Calculated properties

When the (321) surface of Ca3B2N4 (Pm-3m) is calculated with r2SCAN+rVV10 (remark: perhaps lowered by a distortion), the surface energy is 1.45 J/m².
We ran r²SCAN on LuBiMg2O6 (R3) and found that its density ρ is 7.31 g/cc, its ΔE vs. competing phases is 9 meV per atom and its cohesive energy E<sub>c</sub> is 5.20 eV/atom.